Simulation summary

ScInGa2O6 in R3 (+0.75% biaxial strain in the (0001) plane) was studied in r2SCAN, where its strain normal to the (0001) plane equals -0.677 %.
rhombohedral InGa₃Al₂N₆ in R3 (biaxially strained by +3% in the (0001) plane) was studied in PBEsol, where its strain normal to the (0001) plane equals -1.731 %.